First-principles data

According to DFT-PBEsol, KHgAs (P63/mmc) has a ΔH_f of -0.36 eV per atom.